compound; symmetry; system; method; remark; result
SrCa3O4; Pm-3m; -; PBEsol+D3; -; "Poisson's ratio (Hill average) 0.221; longitudinal speed of sound in a polycrystal 7.343 km/s; transverse speed of sound in a polycrystal 4.397 km/s; elastic Debye temperature 596.9 K"
Na2ZnF4; I4/mmm; -; evGW0@r2SCAN; -; computed band gap 8.86 eV
monoclinic GeCl3F3Si; #12; at a pressure of 3 GPa; LC-ωPBE; -; computed smallest direct gap 11.92 eV
Li4TiS4; I-42m; -; TASK; -; hole mass (harmonic mean over directions) 1.826 m_e
orthorhombic CuIn3Bi3; #42; -; PET-OMAD-S (machine-learned potential); doubtful: it relaxed to a cell whose proportions differ from the given one's by over 8%; formation energy 0.09 eV per atom
In2AsP; P4/mmm; -; DFT-LDA; doubtful: it includes the strain energy of another functional's geometry; energy relative to the P4/nmm order 5.228 meV/atom
Ni2Cu4Al; R3m; -2.4% biaxial strain in the (0001) plane, other dimensions held; r2SCAN meta-GGA; -; net magnetic moment 0.08 μB per atom
SrMgO4; C2; -; HSE06 hybrid DFT; -; "lattice constant a 6.492 Å; lattice constant b 3.818 Å; lattice constant c 6.645 Å; density 3.966 g/cm³; mean distance to the nearest neighbour 1.748 Å; β of the conventional cell 116.6 °"
cubic Si3As4; #215; -4.5% strain along [111], no Poisson relaxation; DFT (PBEsol); without LO-TO splitting; highest zone-center phonon frequency 436 cm⁻¹
monoclinic Y2SnTe4; #8; -; HSE06 hybrid DFT; -; "lattice constant a 15.89 Å; lattice constant b 4.386 Å; lattice constant c 7.942 Å; density 5.457 g/cm³; mean distance to the nearest neighbour 3.035 Å; β of the conventional cell 117.5 °"
V6NiBi2; P-62m; on the lattice of Ti6NiBi2; DFT (PBEsol); -; "elastic constant C13 42.78 GPa; elastic constant C33 67.90 GPa; elastic constant C44 20.92 GPa; largest spin moment on one atom 0.252 μB; Poisson's ratio (Hill average) 0.328; longitudinal speed of sound in a polycrystal 3.212 km/s"
monoclinic SiSSe; #14; -; r2SCAN+D3(BJ); -; computed band gap 3.12 eV
AuSnSb; F-43m; -; HSE06 hybrid DFT; doubtful; density of states within about 0.2 eV of the Fermi level 0.238 states/eV per atom
monoclinic SnGe4S5; #12; -; DFT (PBEsol); -; formation energy -0.32 eV per atom
cubic BaZrO3; -; (110) plane strained biaxially by -3%, remaining dimensions unchanged; r2SCAN meta-GGA; -; "mean distance to the nearest neighbour 2.221 Å; shortest distance from Zr to its first shell of neighbours 2.039 Å; longest distance from Zr to its first shell of neighbours 2.071 Å"
tetragonal Ir4Ag3; #139; -; HSE06 hybrid DFT; doubtful: it includes the strain energy of another functional's geometry; formation energy 0.25 eV per atom
W2CoIr; Pmma; -2.25% biaxial strain in the (010) plane, other dimensions held; PET-MAD-S 1.6 (machine-learned potential); -; "energy relative to the unstrained cell 32.73 meV/atom; mean in-plane stress, positive in tension -17.61 GPa"
rhombohedral Ca2Rh3Pt; #166; at a pressure of 2.5 GPa; PET-OMat-S (machine-learned potential); -; volume 17.9 Å³ per atom
orthorhombic NOCl; #62; at a pressure of 2 GPa; rVV10; -; computed band gap 1.46 eV
monoclinic Ti3Rh6Fe2Ni; #12; -; r2SCAN meta-GGA; -; computed band gap 0.00 eV
Ni2ZrSnO6; R3; spins ferromagnetic; HSE06 hybrid DFT; -; net magnetic moment 0.40 μB per atom
monoclinic La2TaNbO8; #5; -; evGW0@r2SCAN; -; computed smallest direct gap 6.125 eV
cubic Mo3Mg; #223; -; DFT-LDA; -; computed band gap 0.00 eV
Gd3Cd7; Cmmm; -; MACE-MPA-0 (machine-learned potential); -; "shear modulus (Hill average) 19.64 GPa; Young's modulus (Hill average) 51.93 GPa; Poisson's ratio (Hill average) 0.322; longitudinal speed of sound in a polycrystal 2.973 km/s; transverse speed of sound in a polycrystal 1.524 km/s; elastic Debye temperature 174.5 K"